DFT results

## Hf2RhCu3 in P4mm
r²SCAN results
enthalpy of formation: -0.4 eV atom⁻¹